Computed values

1. 4H-SiC, Hf<sub>Si</sub>, 4H polytype, quasi-cubic (k) Si site, neutral: DFT-r2SCAN Hf off-centering distance d<sub>off</sub> 0.06 angstrom
2. β-Si<sub>3</sub>N<sub>4</sub> (P6<sub>3</sub>/m), Hf<sub>Si</sub>, neutral: DFT-r2SCAN Hf off-centering distance d<sub>off</sub> 0.14 angstrom